Computed values

[DFT (r2SCAN)] baddeleyite (ZrO2), Mg-for-Zr substitution, defect charge of -2 (remark: such values missed their lab check, which had only other elements): initial-state Zr 3d binding-energy shift from the perfect crystal (one atom 3.2 Å from the defect's centre) = -0.50 eV, initial-state Zr 3d binding-energy shift from the perfect crystal (one atom 3.4 Å from the defect's centre, the lower in value of 2 sorts there) = -0.49 eV, initial-state Zr 3d binding-energy shift from the perfect crystal (mean over 2 atoms 3.4 Å from the defect's centre, the higher in value of 2 sorts there) = -0.39 eV, initial-state Zr 3d binding-energy shift from the perfect crystal (one atom 3.5 Å from the defect's centre, the lower in value of 2 sorts there) = -0.50 eV, initial-state Zr 3d binding-energy shift from the perfect crystal (one atom 3.5 Å from the defect's centre, the higher in value of 2 sorts there) = -0.40 eV, initial-state Zr 3d binding-energy shift from the perfect crystal (one atom 3.6 Å from the defect's centre) = -0.44 eV
[optB88-vdW//rev-vdW-DF2] cyclo[CH2CH2CH2CHCH] adsorbed on Rh(211) (remark: the same calculation in rev-vdW-DF2 missed its lab check): adsorption energy (negative if bound) = -1.86 eV, formation energy (against CH4(g) and H2(g)) = 2.94 eV
[PBE0-D3(BJ)//ωB97X-D3(BJ)] the gas-phase ion-pair formation e⁻ + Ni(CO)2(PF3) → Ni(CO)(PF3)⁻ + CO⁺ + e⁻ (remark: not checked against measurements; the double hybrid and the other functionals disagree): thermochemical threshold energy at 0 K = 14.78 eV
[DFT (r2SCAN)] amorphous phase of In-Ga-Zn-O with 3:1:1 cation stoichiometry, O atom (bonded to 3 In; 3.84 Å from the defect) at an O vacancy (charge 0; the missing O was bonded to 4 In; nearest metals In at 1.9 Å, In at 2.0 Å, In at 2.6 Å, In at 2.6 Å and In at 3.6 Å) (remark: not checked against measurements; a learned potential made the glass; with the core hole its sign may differ): initial-state O 1s binding-energy shift (relative to its element's mean in the defect-free film) = -0.13 eV, initial-state O 1s binding-energy shift (relative to the same atom without the defect) = -0.06 eV
[r2SCAN ΔSCF on r2SCAN+rVV10 geometries] (0001)-oriented wurtzite-phase ZnO, surface-hydroxylated to 5.6 bridging OH groups/nm², C atom (in C6H18N3Sn; bonded to 3 H and N; one of 6 alike) of the adsorbed product of the step O-H* + Sn(NMe2)4 → O-Sn(NMe2)3* + HNMe2, areal coverage of 0.92 per square nanometer (remark: its lab check passed, but had no case like this; the slab has an unscreened polarization field; the slab's own field lowers the top's lines by roughly 0.2 eV against the substrate's; the product may have lower forms): core-level C 1s binding energy (from the vacuum level of the adsorbate-free surface, calibrated to one measured line) = 288.95 eV
[r2SCAN ΔSCF on r2SCAN+rVV10 geometries] bare NiSi (010) substrate (Pnma axes, b < a, c), C atom (bonded to 2 H, C and Al; one of 2 alike) of intact adsorbed AlEt3, areal coverage of 0.89 per square nanometer (remark: its lab check passed, but had no case like this; the thin slab distorts; the surface is metastable, as it has a lower form; at best metastable, as a reacted form is lower): core-level C 1s binding energy (from the Fermi level, calibrated to one measured line) = 283.03 eV
[PBEsol ΔSCF on r2SCAN+rVV10 geometries] bare, unpassivated (100) TiN, O atom (bonded to 2 H, and to Ti of the surface) of intact adsorbed H2O, areal coverage of 0.86 per square nanometer (remark: not checked against measurements): core-level O 1s binding-energy shift (relative to O bonded to 2 H in gaseous H2O, after adding the adsorbate-free surface's work function) = -2.91 eV
[r2SCAN+rVV10] Ru (0001), bare, (1-ethyl-1,4-cyclohexadiene)(ethylbenzene)ruthenium adsorbed, A = 1.01 nm² per cell (remark: crowded by its periodic images; the adsorbed molecule has a nearly broken bond): change in the cell's dipole moment on adsorption (positive if its positive end points outward) = 0.95 e Å, change in work function on adsorption = -1.74 eV, zero-point correction to the adsorption energy = -0.23 eV, harmonic entropy of adsorption (250 °C, 1 bar) = -204 J/(mol K)
[RPBE//r2SCAN+rVV10] unmodified α-Al2O3(0001) surface, reaction Al(OCH3)2* + CH3OH(g) → Al(OCH3)3* + H* (on O) at a top Al atom (originally bonded to 3 O), surface area of 1.37 nm² per cell (remark: not checked against measurements): reaction energy of the ligand's uptake = -1.64 eV
[transition-state theory on ωB97M-V//PBE0-D3(BJ)] gas-phase reaction ZrCp(NMe2)3 → ZrCpH(NMe2)2 + MeN=CH2 (remark: not checked against measurements): log10 of the high-pressure rate constant in s⁻¹ (200 °C) = -7.9, log10 of the high-pressure rate constant in s⁻¹ (300 °C) = -4.2, log10 of the high-pressure rate constant in s⁻¹ (400 °C) = -1.7
[HSE06 on r2SCAN geometries] amorphous phase of In-Ga-Zn-O with 2:1:1 cation stoichiometry, O atom (bonded to 3 In and 1 Ga; 3.28 Å from the defect) at an O vacancy (charge 0; the missing O was bonded to 3 In; nearest metals In at 1.7 Å, In at 1.9 Å, In at 2.3 Å, In at 3.1 Å and Ga at 3.3 Å) (remark: such values missed their lab check; a learned potential made the glass): quadrupole coupling C_Q of ¹⁷O = -2.05 MHz
[DFT (r2SCAN)] amorphous phase of In-Ga-Zn-O with 1:4:1 cation stoichiometry, O atom (bonded to 2 Ga and 1 Zn; 3.57 Å from the defect) at interstitial H (charge -1; as a hydroxyl; nearest metals Ga at 2.4 Å, Ga at 2.4 Å, Ga at 2.4 Å, Ga at 2.5 Å and Ga at 2.8 Å) (remark: such values missed their lab check; a learned potential made the glass; it may ionize in a larger cell; metals trap two of the electrons, and in HSE06 such forms are almost never as stable as charge +1): quadrupole coupling C_Q of ¹⁷O = 4.85 MHz, field-gradient asymmetry η = 0.09